Computed values

crystal	case	theory	remark	result
NH3* + I* -> NH2* + HI* on Si/Ti-terminated Ti5Si3 (0001)	-	rev-vdW-DF2	the saddle has no imaginary mode on a rigid slab; the program warned about an electronic state; the barrier may be too low, as DFT didn't follow the whole path; a much lower path may exist	N–H distance in the transition state, breaking bond 2.06 angstrom; H···I distance in the TS geometry (bond making) 1.66 angstrom; transition-state net Bader charge of the adsorbate -0.71 e; ΔZPE‡ (forward) -0.21 eV
(CH3)3CNH2* dissociation to (CH3)3CNH* + H* over Al-precovered, Al-terminated Al3Ta(110) (17.2 adatoms/nm²)	surface cell area 1.4 nm²	rev-vdW-DF2	-	N–H distance in the transition state, breaking bond 1.60 angstrom; transition-state imaginary-mode wavenumber with immobile slab atoms, sign dropped 825 cm-1; transition-state net Bader charge of the adsorbate -1.04 e; ΔZPE‡ (forward) -0.26 eV
*CH2C(CH2)NH → *CH2C(CH2)N + *H on the Hf/N-terminated HfN(100) facet	-	rev-vdW-DF2	-	N–H distance in the transition state, breaking bond 1.59 angstrom; transition-state imaginary-mode wavenumber with immobile slab atoms, sign dropped 1232 cm-1; transition-state net Bader charge of the adsorbate -1.74 e; ΔZPE‡ (forward) -0.19 eV
bond cleavage in Mo(NH)I3* yielding MoNI3* and H* on the Mo/N-terminated (001) facet of β-phase Mo2N	-	rev-vdW-DF2	further bonds break past the saddle	N–H distance in the transition state, breaking bond 1.41 angstrom; transition-state imaginary-mode wavenumber with immobile slab atoms, sign dropped 1351 cm-1; transition-state net Bader charge of the adsorbate -1.19 e; ΔZPE‡ (forward) -0.17 eV
TaN(10-11) surface reaction Ta(CH3O)5(NH3)* → Ta(CH3O)5(NH2)* + H* (ε phase, N-terminated slab)	-	rev-vdW-DF2	the barrier may be too low, as DFT didn't follow the whole path	N–H distance in the transition state, breaking bond 1.52 angstrom; transition-state imaginary-mode wavenumber with immobile slab atoms, sign dropped 309 cm-1; transition-state net Bader charge of the adsorbate -0.58 e; ΔZPE‡ (forward) -0.13 eV
the reaction (CH3)3CNH2* → (CH3)3CNH* + H* on Mo(110) precovered with 2.9 (CH3)3CN per nm²	1.75 nm² cell	rev-vdW-DF2	-	N–H distance in the transition state, breaking bond 1.44 angstrom; transition-state imaginary-mode wavenumber with immobile slab atoms, sign dropped 1329 cm-1; transition-state net Bader charge of the adsorbate -0.45 e; ΔZPE‡ (forward) -0.22 eV